[r²SCAN+D4] BiScO2(OH)2 (space group Cm): density = 5.46 g/cm³, energy above competing phases = 111 meV/atom